Calculated properties

| Formula | Space group | Case | Method | Remark | Result |
|---|---|---|---|---|---|
| dissociation of adsorbed WOCl4 into adsorbed WOCl3 and Cl on O-covered, Si-terminated tetragonal WSi2(112) (12.1 O nm⁻²) | - | 1.24 nm² surface supercell | harmonic transition-state theory on r²SCAN+rVV10//rev-vdW-DF2 | the same calculation in rev-vdW-DF2 missed its lab check on clean surfaces' barriers; the surface itself rearranges; the layer rearranges into a higher form than its reference, and a lower one may exist; an adsorbed state may be short-lived; the barrier may be far too high, as the path may not begin at the reactant's lowest pose; may include a further rebuilding of the surface; a lower path, on which other bonds change too, may exist | log₁₀(k_−1/s⁻¹), reverse step, per site with θ = 1 for each reacting adsorbate, T = 300 °C 2.2 |
| 3C-SiC | F-43m | Na on Si's site | HSE06 hybrid DFT | - | ε(+/0) − Ev 0.45 eV; Ec − ε(+/0) 1.78 eV |
| amorphous phase of In-Ga-Zn-O with 2:1:3 cation stoichiometry | - | O atom (bonded to 1 Ga and 3 Zn; 3.15 Å from the defect) at interstitial H (charge +1; as a hydroxyl; nearest metals In at 2.7 Å, In at 2.8 Å, Zn at 2.8 Å, Zn at 2.8 Å and Ga at 3.1 Å) | HSE06 on r²SCAN geometries | such values missed their lab check; a learned potential made the glass; includes a lasting rearrangement of the glass | C_Q(¹⁷O) 3.65 MHz |
| B diffusion along the Cu(111)/Ti-terminated TiN(111) coincidence interface | - | surface cell ratio 4:3, misorientation 30°, ε1 = -2.4% and ε2 = -2.4% in TiN | DFT (PBEsol) | the same calculation in r2SCAN missed its lab check; an idealized interface | diffusion barrier of interstitial B along [-101] 0.75 eV; diffusion barrier of interstitial B along [1-21] 0.75 eV |
| α-Al2O3(0001) chlorinated to 5.1 terminal Cl and 5.1 bridging OH per nm² | - | C atom (in C9H21O3Ti; bonded to 3 H and C; one of 6 alike) of the adsorbed product of the step O-H* + Ti(OiPr)4 → O-Ti(OiPr)3* + iPrOH, adsorbed at a surface density of 0.73 × 10¹⁴ per cm² | PBEsol ΔSCF on r²SCAN+rVV10 geometries | its lab check passed, but had no case like this; the product may have lower forms | C 1s binding energy (referenced to the vacuum level of the adsorbate-free surface, calibrated to one measured line) 291.10 eV |
| 4H-SiC(11-20) with an overlayer of SiO2 | - | Si atom (bonded to 3 O at 1.62 to 1.63 Å and 1 Si at 2.35 Å; 1.3 Å from the defect's centre; 5.1 Å into the amorphous SiO2 from the interface) at an O vacancy (charge 0; 4.4 Å into the amorphous SiO2 from the interface) in a stack | HSE06 ΔSCF | atoms' shifts narrowly missed their lab check; one small model of the interface; the frozen core made Si's shifts 12% too large in test molecules | ΔEB(Si 2p) relative to the same atom in the defect-free system -0.49 eV |
| aqueous cleavage of the Si-O bond of Si-OH at a corner of the cube Si8O12, whose other corners bear H (a cluster model of SiO2) by water | - | 3 additional explicit water molecules, pure water, associative mechanism | r²SCAN-D4/SMD//B3LYP-D4 | this method missed its lab check | Gibbs free energy of the reactant complex relative to the separated reactants at 25 °C 10.8 kJ/mol; Gibbs free energy change at 25 °C from the separated reactants to transition state 1 (Si-O bond-forming step) 56.6 kJ/mol; free-energy difference at 25 °C (first intermediate, an adduct, minus separated reactants) 53.2 kJ/mol; free energy of intermediate 2 (an adduct) with respect to the isolated reactants at 25 °C 82.6 kJ/mol; ΔG(separated reactants → adduct IM3) at 25 °C 50.2 kJ/mol; ΔG‡ of TS4 (Si–O bond scission) measured from the separated reactants at 25 °C 57.6 kJ/mol |
| initially bare Ge(100), with buckled dimers (p(2×2)), then modified (added HCl: 3.1 per nm²) | - | recoil ejection of GeCl from the surface, kick along the outward normal to the group GeCl as a whole, which has 3 Ge-Ge bonds to the surface and whose Ge lies 2.03 Å below the highest atom, 1.28 nm² cell at 0 K, one trajectory after a recoil of 6.964 eV | r²SCAN molecular dynamics | - | magnetisation integrated within the GeCl group's atomic spheres at t = 161.39 fs 0.00 Bohr magnetons; magnetisation integrated within the GeCl group's atomic spheres at t = 200.99 fs 0.24 Bohr magnetons; magnetisation integrated within the GeCl group's atomic spheres at t = 247.19 fs 0.32 Bohr magnetons |
| α-BeO | - | In_{i} diffusion, path: the lowest for long-range travel, charge +1 | DFT (PBEsol) | a rival form or path lies close; not checked against measurements | migration volume ΔVm = ∂Em/∂P 3.8 Å³; strain derivative of the migration barrier for biaxial strain in the (001) plane (tensile positive) -3 meV/%; (∂Em/∂ε)_min over orientations, uniaxial stress along [100], tension positive -10 meV/%; upper limit over orientations of the slope of hopping barrier versus tensile strain, uniaxial loading along [100] 11 meV/% |
| rutile (TiO2) | - | Ir incorporated on the Ti sublattice, charge +3, spin 1, about D2h symmetry, nucleus: O with 1 Ir at 1.88 Å and 2 Ti at 2.09 Å, 1.88 Å from the atom with the most spin, mean of 4 alike | r²SCAN on HSE06 geometries | the ground state is unsure; in a test radical the isotropic part was over 25% off the all-electron value | isotropic hyperfine interaction with the oxygen-17 nucleus -13.7 MHz; anisotropic ¹⁷O hyperfine coupling constant b (A∥ = a + 2b) 9.41 MHz |
| the aqueous cleavage of the Ge-Si bond of GeH2(SiH3)-SiH3 (a cluster model of SiGe) by F⁻ | - | 2 further explicit waters, etchant at 1 mol/L, direct path with no adduct | DLPNO-CCSD(T)/CBS//B3LYP-D4 plus ωB97M-V/SMD solvation | this method missed its lab check; the change with temperature is unreliable; ωB97M-V's barriers for Ge and SiGe are far above those from measured etch rates | log10 of the per-bond transition state theory rate in s⁻¹ at 80 °C in 1 M etchant -13.9 |
| In-Ga-O in the amorphous phase (In:Ga at. ratio 3:1) | - | O atom (bonded to 2 In and 1 Ga; 3.06 Å from the defect) at an O vacancy (charge 0; the missing O was bonded to 3 In and 1 Ga; nearest metals In at 1.7 Å, In at 2.0 Å, Ga at 2.4 Å, In at 2.7 Å and In at 3.6 Å) | LAK on r²SCAN geometries | such values missed their lab check; a learned potential made the glass | C_Q(¹⁷O) 4.43 MHz |
| Ir | Fm-3m | triangular cluster of 10 Ir adatoms on the (111) surface, one monolayer in height, in registry with no stacking fault, not reconstructed, 6×6 periodic cell, perimeter of type A steps (square microfacets) | DFT (PBEsol) | - | E_vac − EF 5.20 eV |
| β-Si3N4 | P63/m | Si on N's site next to Si on N's site, charge +1, spin 1/2, on the N site with 3 Si at a mean 1.73 Å and the N site with 3 Si at a mean 1.73 Å, about C3 symmetry, nucleus: Si with 4 Si at 2.20 to 2.43 Å, part of the defect, 2.43 Å from the atom with the most spin | DD-PBE0 on HSE06 geometries | this charge is never the stable one; the isotropic part lacks core polarization | A_iso(²⁹Si) -55.5 MHz; anisotropic HF interaction constant b for ²⁹Si (defined by A∥ = a + 2b) -42.9 MHz |
| Ga-Zn-O in the amorphous phase (Ga:Zn at. ratio 1:1) | - | O atom (bonded to 1 Ga and 2 Zn at 1.85 to 1.89 Å), non-defective cell, melt-quench realization 3 | LAK on r²SCAN geometries | such values missed their lab check; a learned potential made the glass | C_Q(¹⁷O) 3.31 MHz |
| wurtzite GaN | - | N vacancy paired with Mn incorporated on the Ga sublattice, M_tot = 4 μ_B at q = +1, M_tot = 5 μ_B at q = 0, metastable state at q = +1 | HSE06 hybrid DFT | such barriers missed their lab check, and real ones can be far lower | classical electron-capture energy barrier from the crossing of the configuration-coordinate curves, initial charge +1 0.77 eV; Marcus barrier for electron capture in charge state +1 1.00 eV; Marcus-theory energy barrier to hole capture, initial charge 0 0.01 eV |
| ZB GaAs | - | H at an interstitial site paired with Se incorporated on the As sublattice, M_tot = 0 μ_B at q = +2, M_tot = 1 μ_B at q = +1, metastable state at q = +1 | HSE06 hybrid DFT | one charge is never the lowest (negative U); the pair isn't bound at some charges | offset ΔQ of the potential energy curve minima for charge states +2 and +1 3.12 amu^½ Å; maximum atomic displacement between charge states +2 and +1 0.23 Å |
| monoclinic HfO2 | - | In incorporated on the Hf sublattice paired with F incorporated on the O sublattice, O sublattice position coordinated by 3 Hf atoms, mean separation 2.08 Å, total spin magnetization 1 μB (charge state -1), 0 μB (charge state -2) | HISS | one charge is never the lowest (negative U); it has rearranged away from the named sites; the host also self-traps holes; such values missed their lab check | vertical emission energy for radiative hole capture at charge state -2 2.93 eV |
| InP(110) + 10.9 I/nm² (adsorbed on the bare surface) | - | removal of one surface atom as InI3(g), surface unit cell of 1.47 nm² | RPBE//r²SCAN+rVV10 | not checked against measurements; a rebuilt layer, which a real surface needn't reach; an upper bound | E_removal (easiest site found, any ligands from the surface) -1.27 eV |
| free-standing GeO2(101) thin film (rutile, P42/mnm, 6 cation layers) | - | (2×1) surface cell, 2 extra O in peroxide form per face per 46 Å² | one-shot HSE06 on r²SCAN+rVV10 orbitals and geometries | this method missed its lab check; the k-mesh can miss a band edge | IP (bulk VBM, average of both sides) 9.98 eV |
| gas-phase reaction Hf(N(CH3)2)3Cp + Si(NH2)4 → Hf(N(CH3)2)3(NH2) + Si(NH2)3(cyclo[CHCHCHCHCH]) | - | second reactant: a molecular model of an amino group; surface modeled: silicon nitride | r²SCAN-D4//ωB97X-D3(BJ) | not checked against measurements | enthalpy of reaction at 298 K 127.7 kJ/mol |
| HfO2 on Si(001) | - | O atom (bonded to 2 Si at 1.72 to 1.77 Å and 1 Hf at 2.49 Å; 2.3 Å from the defect's centre; 0.6 Å into the amorphous HfO2 from the interface) at an O vacancy (charge 0; 1.0 Å into the amorphous HfO2 from the interface) in a stack | PBEsol ΔSCF on HSE06 geometries | atoms' shifts narrowly missed their lab check; one small model of the interface | O 1s core-level shift with respect to the mean binding energy in the interior of a-HfO2 without the defect 1.13 eV; initial-state term of the O 1s XPS chemical shift, measured from the mean peak position within the amorphous HfO2 layer of the model without the defect 1.32 eV; ΔBE(O 1s), final-state component, w.r.t. avg. BE inside defect-free a-HfO2 -0.19 eV |
| Si(111), with one H on each top Si atom | - | etch step (*Si)3Si• + IF5(g) → (*Si)3SiF + IF4(g) (the dangling bond taking F from IF5), 1.15 nm² cell | r²SCAN+rVV10 | - | zero-point energy correction to the barrier relative to the adsorbed reactant -0.03 eV; ZPE correction to the transition-state energy relative to the separated reactants -0.05 eV; change in zero-point energy upon adsorption, before reaction -0.03 eV; ΔE_ZPE (separated reactants → separated products) -0.04 eV |
| wurtzite AlN | - | Ta incorporated on the Al sublattice, charge -1, spin 3/2, about Cs symmetry, nucleus: Al with 4 N at 1.86 to 1.95 Å, 2.93 Å from the atom with the most spin, mean of 2 alike | HSE06 hybrid DFT | sensitive to the k-mesh; the isotropic part lacks core polarization | smallest-magnitude principal component of A(²⁷Al) -0.24 MHz; intermediate-magnitude principal value of the ²⁷Al hyperfine tensor -1.59 MHz; largest-magnitude principal component of A(²⁷Al) 6.92 MHz |
| otherwise H-covered diamond(001)-2×1 | - | reaction PH3(g) → PH2* + H* (dissociative adsorption) at the two atoms of one dimer (bare C and bare C), 1.01 nm² cell | r²SCAN+rVV10 | this method missed its lab check on barriers; a lower path may exist | ΔE‡ (from the adsorbed state) 0.24 eV; transition-state energy relative to the separated reactants 0.01 eV; backward reaction barrier 3.21 eV; overall reaction barrier, maximum energy rise from any state to a subsequent state 0.24 eV |
| Rh(111) + 12.1 Br/nm² (adsorbed on the bare surface) | - | removal of one surface atom as RhBr2(g), surface unit cell of 0.75 nm² | rev-vdW-DF2//r²SCAN+rVV10 | not checked against measurements; a rebuilt layer, which a real surface needn't reach; an upper bound; r2SCAN+rVV10's magnetism here may be an artefact | E_removal (easiest site found, any ligands from the surface) 3.02 eV |
| amorphous In-Zn oxide (In:Zn = 1:2) | - | In atom (bonded to 6 O; to 5 O without the defect; 3.39 Å from the defect) at interstitial H (charge -1; as H on metal; nearest metals Zn at 1.8 Å, In at 2.0 Å, In at 2.1 Å, Zn at 2.9 Å and Zn at 2.9 Å) | HSE06 on r²SCAN geometries | such values missed their lab check, which had only other elements; a learned potential made the glass; usually not the lowest form at this charge; includes a lasting rearrangement of the glass | QCC C_Q for In-115 -143 MHz |
| decomposition of chemisorbed or physisorbed HCN to surface-bound CN and H on Al/Ru-terminated RuAl(110) | - | - | harmonic transition-state theory on r²SCAN+rVV10//rev-vdW-DF2 | the same calculation in rev-vdW-DF2 missed its lab check on barriers; the slab's lower magnetic state isn't used | 200 °C forward rate constant, log10(k/s⁻¹) 4.1; 300 °C forward rate constant, log10(k/s⁻¹) 5.8; 400 °C forward rate constant, log10(k/s⁻¹) 7.1; log₁₀(k_−1/s⁻¹), reverse step, per site with θ = 1 for each reacting adsorbate, T = 300 °C 5.0; log10 of the reaction probability per gas-surface collision at 300 °C 0.0 |
| amorphous phase of In-Ga-Zn-O with 2:1:2 cation stoichiometry | - | O atom (bonded to 1 In, 1 Ga and 1 Zn at 1.85 to 2.06 Å), non-defective cell, melt-quench realization 5 | r²SCAN with semicore states | such values missed their lab check; a learned potential made the glass | C_Q(¹⁷O) 3.96 MHz |
| hafnon (HfSiO4) | - | Zn incorporated on the Hf sublattice, charge -1, spin 1/2, about Cs symmetry, nucleus: Hf with 8 O at 2.08 to 2.30 Å, 2.16 Å from the atom with the most spin | HSE06 hybrid DFT | this charge is never the stable one | local spin population from Voronoi analysis -0.010 electrons; p-projected spin magnetization within the atom's PAW sphere -0.001 electrons; d contribution to the site's PAW-sphere spin magnetisation -0.010 electrons |
| Si2Cl6* → SiCl2SiCl3* + Cl* step on PtSi(011) with Si termination, axes b < a < c, and 17.7 Pt per nm² preadsorbed | - | 1.58 nm² surface supercell | optB88-vdW//rev-vdW-DF2 | the same calculation in rev-vdW-DF2 missed its lab check on clean surfaces' barriers; it binds differently on the clean surface | change in transition-state energy from the clean surface, with both energies relative to the gas -0.57 eV |
| O-site N near the a-SiO2/a-InGaZnO4 interface | - | layer: amorphous InGaZnO4, distance from interface 1: 6.5 Å, bonded atoms: 1 Ga + 1 In + 1 Zn | HSE06 hybrid DFT | one site in one model | total spin moment in charge state +3 0.00 Bohr magnetons; minimum bond length at the N atom (N–O bond), charge state +3 1.399 Å; Q(N) from IAO analysis, charge state +3 -0.23 e |